Calculated properties

bare monoclinic ZrO2(-111), surface Zr atom (bonded to 6 O, and to F of the adsorbate; 1.3 Å below the adsorbate-free surface's top heavy atom; one of 2 alike) beside intact adsorbed BF3, coverage 0.75 per nm² / HSE06 ΔSCF on r2SCAN+rVV10 geometries (remark: its lab check passed, but had no case like this; its calibration, in a metal, may not carry over; less sure for a transition metal in a compound) / BE(Zr 3d5/2) relative to E_vac of the surface prior to adsorption (single-line experimental calibration): 186.99 eV